{"compound": "Na3Ca2SbO6", "space_group": "Fddd", "method": "r2SCAN shifted to the HSE06 gap", "direct-transition absorption onset at α = 1 × 10⁴ cm⁻¹ [eV]": 4.88, "calculated absorption onset relative to the band gap [eV]": 0.32, "direct-transition absorption onset at α = 10 × 10⁴ cm⁻¹ [eV]": 5.42, "optical absorption coefficient for vertical transitions at a wavelength of 589 nm [per μm]": 0.00, "η_max of an ideal 0.5 μm thick solar cell (direct transitions only) [%]": 0.0}
{"compound": "SrMgCdCl₆", "space_group": "P3̄1c", "method": "r2SCAN+rVV10 shifted to the HSE06 gap", "direct-transition absorption onset at α = 1 × 10⁴ cm⁻¹ [eV]": 5.95, "calculated absorption onset relative to the band gap [eV]": 0.09, "direct-transition absorption onset at α = 10 × 10⁴ cm⁻¹ [eV]": 6.37, "optical absorption coefficient for vertical transitions at a wavelength of 589 nm [per μm]": 0.00, "η_max of an ideal 0.5 μm thick solar cell (direct transitions only) [%]": 0.0}
{"compound": "C₁₂H₁₃FO₄", "space_group": "P2₁", "method": "r2SCAN+rVV10 shifted to the HSE06 gap", "direct-transition absorption onset at α = 1 × 10⁴ cm⁻¹ [eV]": 4.69, "calculated absorption onset relative to the band gap [eV]": 0.19, "direct-transition absorption onset at α = 10 × 10⁴ cm⁻¹ [eV]": 4.75, "optical absorption coefficient for vertical transitions at a wavelength of 589 nm [per μm]": 0.00, "η_max of an ideal 0.5 μm thick solar cell (direct transitions only) [%]": 0.0}
{"compound": "HfSnO₄", "space_group": "I4̄m2", "method": "r2SCAN shifted to the HSE06 gap", "direct-transition absorption onset at α = 1 × 10⁴ cm⁻¹ [eV]": 5.43, "calculated absorption onset relative to the band gap [eV]": 0.56, "direct-transition absorption onset at α = 10 × 10⁴ cm⁻¹ [eV]": 5.97, "optical absorption coefficient for vertical transitions at a wavelength of 589 nm [per μm]": 0.00, "η_max of an ideal 0.5 μm thick solar cell (direct transitions only) [%]": 0.0}